Simulation summary

Q: What does SevenNet-l3i5 (machine-learned potential) give for Ti2Ga2SnGe [P4mm] (remark: without LO-TO splitting)?
A: The highest Γ-point phonon frequency is 293 cm-1.

Q: What does BLYP give for CaCo2SnO6 [R32] (remark: doubtful: it includes the strain energy of another functional's geometry)?
A: The E_f is -1.5 eV atom⁻¹.

Q: What does GGA-PBE give for K2AgBi [Cmcm, No. 63] (+1.5% uniaxial strain parallel to [100])?
A: The electron effective mass m* is 0.16 mₑ.

Q: What does SevenNet-l3i5 (machine-learned potential) give for chalcopyrite LiInTe2 ((001) plane strained biaxially by +4.5%) (remark: without LO-TO splitting)?
A: The highest Γ-point phonon frequency is 270 cm-1.

Q: What does GGA-PBE give for NaZrS2 [R3m, No. 160] (remark: without LO-TO splitting)?
A: The highest Γ-point phonon frequency is 329 cm-1.

Q: What does GGA-PBEsol give for CuBeN [P21/c, No. 14]?
A: The E_f is -0.4 eV atom⁻¹.

Q: What does GGA-PBE give for Zn2SSe [P3m1] (-2.25% uniaxial strain along [0001], other dimensions held)?
A: The calculated Eg (direct) is 1.536 eV.

Task: estimate the SCAN result for Li2TaNbO6 [C2] (+2% biaxial strain in the (100) plane) (remark: doubtful).
Answer: hole effective mass (harmonic mean over directions) 1.538 mₑ